Calculated properties

CsRbGeF$_6$ in P3m1; DFT-PBEsol; PBEsol percentage of the other modes' thermal expansion cancelled at room temperature by phonons that stiffen on expansion: 2 %
layered perovskite K$_2$MgF$_4$; DFT-PBEsol; PBEsol percentage of the other modes' thermal expansion cancelled at room temperature by phonons that stiffen on expansion: 0.0 %